DFT results

r²SCAN predicts that TiMo$_{3}$Si$_{2}$ [Fmm2] has a mean distance from Mo to its 15 nearest neighbours of 2.922 Å.